Within PET-MAD-S 1.6 (machine-learned potential), Mg1 S1 Se1 Sn1 (space group R3m) is found to have a volume of 22.6 Å^3/atom.
perovskite CdSnO<sub>3</sub> was studied in PBE+D3(BJ), where its volume equals 12.6 Å^3/atom.
As2 In7 N2 P3 (space group Cm) was studied in DFT-PBEsol, where its volume equals 22.7 Å^3/atom.
Mo2 S3 Se1 (space group P3m1) was studied in rev-vdW-DF2, where its volume equals 18.8 Å^3/atom.